Computed values

- the reaction CHC(CH)OH* → CHCOH* + CH* on Ni(111): harmonic transition-state theory on RPBE//rev-vdW-DF2 (remark: the barrier may be too low, as DFT didn't follow the whole path) log10 of the forward rate constant in s⁻¹ (200 °C) 4.0, log10 of the forward rate constant in s⁻¹ (300 °C) 5.6, log10 of the forward rate constant in s⁻¹ (400 °C) 6.6, log10 of the backward rate constant in s⁻¹ (300 °C, per site at unit coverages) 4.1